First-principles data

Q: What does HSE06 give for monoclinic Sr₃MgCoO₆ (space group C2/c, monoclinic)?
A: The calculated bandgap energy is 3.06 eV.

Q: What does HSE06 give for AgAlCr4Te8 (space group F-43m)?
A: The calculated bandgap energy is 0.38 eV.